Crystal	Symmetry	Case	Functional	Theoretical VBM–CBM gap [eV]
NbW3SSe7	P3m1, trigonal	1.5 GPa	HSE06+D3(BJ)	0.00